DFT results

MACE-MPA-0 (machine-learned potential) predicts that NiAgCu5 (space group R3m) has a bulk modulus of 129 GPa.

PBEsol predicts that a neutral vacancy on the Cl sublattice (V_Cl) (site 2 of 2) in KYIn2Cl6 (space group R3, no. 146) (30-atom cell) has a total magnetic moment per cell of 1 μ_B and a maximum local spin moment of 0.157 μ_B.

r²SCAN+SOC predicts that RbCl2 (100) (space group I4/mmm, no. 139) (11.2 Å film) has a CBM depth below vacuum of 3.36 eV.

HSE12 predicts that Ta2NiGe (100) (space group P21/m, no. 11) (9.6 Å film) has a calculated electronic band gap of 0.00 eV.

SevenNet-0 (machine-learned potential) predicts that the (100) surface of YPd2Si2 (space group I4/mmm) (6.1 Å film) has a specific surface energy of 1.19 J m⁻².

HSE06 gives Te substituting for S in a sheet of InGeS3 (4.17% Te) a calculated largest energy gap near the Fermi level of 2.526 eV and a calculated ε(lowest unoccupied) − ε(highest occupied) of 2.526 eV.

LDA predicts that Pb3SeTe2 (010) (space group Pmmn, no. 59) (9.5 Å film) has a calculated smallest valence-to-conduction band gap at the same k-point of 0.842 eV.

r²SCAN+SOC predicts that a neutral vacancy on the Ti sublattice (V_Ti) in Ti3In (space group Pm-3m, no. 221) (32-atom cell, In-rich) (remark: doubtful: it includes the strain energy of another functional's geometry) has a formation enthalpy of 1.67 eV.

PBEsol predicts that Li on the Ge site (Li_Ge) in C38-type manganese aluminum germanide (1 in 8) has a cell length a of 3.817 Å, a c lattice constant of 5.909 Å, an average nearest-neighbor distance at the 9-coordinate dopant site of 2.554 Å and a per-atom volume change ΔV/V_0 of -0.144 %.

LDA predicts that zirconium(IV) sulfide (ZrS2) (space group R-3m, no. 166) has an E_form of -1.69 eV/atom. Experiment gives ZrS2 (hexagonal, P-3m1) a formation enthalpy of -577.4 kJ/mol (298 K).

r2SCAN gives a neutral vacancy on the As sublattice (V_As) (6-fold site) in Ca2CdAs2 (space group Cmc21, no. 36) (30-atom cell, from the pure elements) (remark: doubtful) a formation enthalpy of 2.81 eV.

PBEsol gives La2Cu3Pd3Al (space group P1, no. 1) an electronic density of states near the Fermi level (within about 0.4 eV) of 0.501 states/eV per atom.

HSE03 gives ordered In0.25Ga0.5Al0.25Sb (space group I-4, no. 82) a calculated largest energy gap near the Fermi level of 0.800 eV and a calculated ε(lowest unoccupied) − ε(highest occupied) of 0.800 eV.

LDA predicts that Y substituting for La (18-fold site) in La2CoPd3Ge4 (space group P4mm) (1 in 8) has an electronic density of states near the Fermi level (within about 0.4 eV) of 0.658 states/eV per atom.

r2SCAN gives Zn substituting for Al in CrFe2AlB4 (space group Pmmm) (1 in 4) a ΔE_sub of 0.88 eV.

HSE06 predicts that Pd on the Pt site (Pd_Pt) in Y4PtIn3 (space group P4/mmm, no. 123) (1 in 4) has an electronic density of states near the Fermi level (within about 0.4 eV) of 0.475 states/eV per atom.

BLYP predicts that substitutional Fe (Fe_Sn) in α-tin (3.12% Fe) (remark: doubtful) has a spin polarisation near the Fermi level of -14.70 % and a total magnetic moment per cell of 4.447 μ_B.

PET-OMat-S (machine-learned potential) gives P substituting for As in Ti2NiAs (space group P-1) (1 in 8) a ΔE_sub of -0.81 eV.

r2SCAN predicts that a neutral vacancy on the Mo sublattice (V_Mo) (site 1 of 4) in TiMo7 (space group P2/m, no. 10) (32-atom cell, Mo-rich) has a formation enthalpy of 3.73 eV.

HSE06 gives Ti5Nb (110) (space group Amm2, no. 38) (7.8 Å film) (remark: doubtful: it includes the strain energy of another functional's geometry) a specific surface energy of 2.04 J m⁻².

MS1 predicts that P on the Se site (P_Se) in tetragonal copper cadmium germanium selenide (1 in 16) (remark: doubtful: it includes the strain energy of another functional's geometry) has a ΔE_sub of 0.89 eV.

r2SCAN predicts that NiAs-type titanium(II) sulfide has an electronic density of states near the Fermi level (within about 0.4 eV) of 0.617 states/eV per atom.

MACE-MPA-0 (machine-learned potential) gives Pd3In (space group P63/mmc, no. 194) a bulk modulus of 131 GPa.

r2SCAN gives a neutral vacancy on the N sublattice (V_N) (site 4 of 4) in Ti4NbCN4 (space group R3m, no. 160) (40-atom cell, from the pure elements) a formation enthalpy of 2.29 eV.